At the r²SCAN+U level, monoclinic Ag3Ni2RhO6 in C2/m, #12 shows a Bader partial charge averaged over Ag sites of 0.65 e, a Bader partial charge averaged over Ni sites of 1.35 e, a Bader partial charge averaged over Rh sites of 1.57 e and a Bader partial charge averaged over O sites of -1.03 e.

According to r2SCAN meta-GGA, tetragonal Ba5Er8Zn4O21 in I4/m, #87 has a Bader partial charge averaged over Ba sites of 1.53 e, a Bader partial charge averaged over Er sites of 2.15 e, a Bader partial charge averaged over Zn sites of 1.24 e and a Bader partial charge averaged over O sites of -1.42 e.

At the r²SCAN+U level, Rb4PbNp3O12 in Im-3m shows a Bader partial charge averaged over Rb sites of 0.86 e, a Bader partial charge averaged over Pb sites of 1.50 e, a Bader partial charge averaged over Np sites of 2.82 e and a Bader partial charge averaged over O sites of -1.12 e.

At the r2SCAN meta-GGA level, monoclinic VRh2Pt4 in C2/m, #12 shows a Bader partial charge averaged over V sites of 1.38 e, a Bader partial charge averaged over Rh sites of -0.10 e and a Bader partial charge averaged over Pt sites of -0.30 e.